At the DFT-PBEsol level, LaPdGaSi (space group Cmcm) shows an average DOS within approximately ±0.2 eV of the Fermi level of 0.525 states/eV per atom, a G_H of 50.33 GPa, a VRH Young's modulus of 129.4 GPa, a Poisson's ratio (Voigt–Reuss–Hill average) of 0.285, a polycrystalline longitudinal elastic wave velocity v_l of 4.857 km/s and a polycrystalline transverse sound velocity of 2.661 km/s. At the PBEsol+DMFT level, FeNi₄Zn₃ (space group P4/mmm, #123) (+1% biaxial strain in the (001) plane) shows a maximum PM-phase persistent d-shell moment of 2.338 Bohr magnetons and a largest unscreened (instantaneous) d-shell local moment of 2.637 Bohr magnetons. At the SevenNet-0 (machine-learned potential) level, Ta3Nb4 (space group R3m) (remark: without LO-TO splitting) shows a highest optical phonon frequency at Γ of 139 1/cm. At the DFT (r2SCAN) level, Ti₂Nb₆C₄AsP₃ (space group Cm, #8) shows a volume of 13.5 Å^3/atom. According to DFT-PBEsol, MnAl2Ge (space group Cmcm) (+3% biaxial strain in the (010) plane, other dimensions held) has a mean nearest-neighbor separation of 2.528 Å, a min. Al–1NN distance of 2.648 Å and a first-shell Al bond distance (max.) of 3.031 Å. According to DFT (r2SCAN), Mg₂ScCrO₆ (space group C2/m, #12) has a formation energy from the elements of -2.67 eV atom⁻¹. At the DFT-PBEsol level, GeTiO3 (space group Amm2) shows a computed E_g (direct) of 2.285 eV. According to hybrid DFT (HSE06), Cs2CaZn2S4 (space group C2/m) (+2% uniaxial strain along [010]) has a computed E_g (direct) of 3.592 eV, a hole effective mass (harmonic mean over directions) of 0.966 m0, an E(ε) − E(0) of 1.928 meV/atom and a longitudinal stress in uniaxial tension (+) or compression (−) of 1.127 GPa. According to r²SCAN+D3(BJ), C₅H₄N₂O₃Se₂ (space group P1̄, #2) has a hole effective mass (harmonic mean over directions) of 2.214 m0. When Zn2SiO4 (willemite, R-3) is measured, the band gap is 5.4 eV. At the B3LYP level, Zn2SiO4 (space group I4/mmm) shows a computed E_g (direct) of 4.336 eV. At the DFT-PBEsol level, PbTi₃O₇ (space group P2₁/m, #11) (-3% uniaxial strain along [100], other dimensions held) shows a computed E_g (direct) of 2.352 eV. According to hybrid DFT (HSE06), α-V₃S has a computed band-gap energy of 0.00 eV.